Simulation summary

BaPtZr (P4/nmm, #129)
functional: PBEsol
density of states within about 0.2 eV of the Fermi level: 0.940 states/eV per atom
shear modulus (Hill average): 21.30 GPa
Young's modulus (Hill average): 56.89 GPa
elastic constant C11: 109.5 GPa
elastic constant C12: 45.37 GPa
elastic constant C13: 38.63 GPa